1. TiHf₃S₄Se₄ [Cm], atomically thin sheet, 2 layers: r2SCAN+rVV10 hole mass (harmonic mean over directions) 0.198 m_e